According to PET-OMAD-S (machine-learned potential), monoclinic RbScSeS (Pm, no. 6) (superlattice with 1/1 periodicity) has a V/N of 25.1 Å^3/atom.

At the GGA-PBEsol level, triclinic CoIrNiPtCu6 (P1, no. 1) (superlattice with 2/2 periodicity) shows a V/N of 11.9 Å^3/atom.

At the r2SCAN+SOC level, orthorhombic palladium selenide (Pd3Se) (Cmcm, no. 63) shows a V/N of 16.7 Å^3/atom.

According to HSE06 hybrid DFT, half-Heusler YbPtSb has a V/N of 24.2 Å^3/atom.

At the OFR2 level, V5Pd (P4/mmm) shows a V/N of 13.4 Å^3/atom.

At the GGA-PBEsol level, monoclinic ZnSiPSb (Cc, no. 9) shows a V/N of 22.4 Å^3/atom.

At the GGA-PBEsol level, CsRbZn2SbP (P-3m1) (2 + 2 superlattice) shows a V/N of 30.3 Å^3/atom.

According to r2SCAN meta-GGA, orthorhombic intermetallic Ca4Pt4AlCd (Pmmm, no. 47) (superlattice with 1/1 periodicity) has a V/N of 21.9 Å^3/atom.

At the GGA-PBEsol level, ZnIn2GeAs4 (I-42m) shows a V/N of 25.2 Å^3/atom.

At the GGA-PBEsol level, Mo4Co2CuNi (Pmm2) (2 + 2 superlattice) shows a V/N of 12.7 Å^3/atom.

At the PET-OMat-S (machine-learned potential) level, rhombohedral lanthanum zirconium phosphide (LaZrP2) (R-3m, no. 166) shows a V/N of 22.3 Å^3/atom.

At the HSE06 hybrid DFT level, tetragonal intermetallic Sr4CuAuBi2 (P4/nmm, no. 129) (superlattice with 2/2 periodicity) shows a V/N of 31.8 Å^3/atom.

According to PET-MAD-S 1.6 (machine-learned potential), A15 Ta3Ge has a V/N of 17.0 Å^3/atom.

At the MACE-MPA-0 (machine-learned potential) level, orthorhombic intermetallic Rh6CoNi (Pmma, no. 51) (superlattice with 2/2 periodicity) shows a V/N of 13.6 Å^3/atom.

At the r2SCAN meta-GGA level, monoclinic titanium cobalt antimonide (Ti2CoSb) (P21/m, no. 11) shows a V/N of 17.0 Å^3/atom.

According to HSE06 hybrid DFT, rhombohedral NaLiPbGeBr3Cl3 (R3, no. 146) (superlattice with 1/1 periodicity) has a V/N of 29.8 Å^3/atom.